rhombohedral PtP (R-3m) by r2SCAN+rVV10 => formation energy -0.27 eV/atom
rhombohedral In₇P₄As₃ (R3m) by GW (G0W0 from r2SCAN) => theoretical smallest direct gap 0.699 eV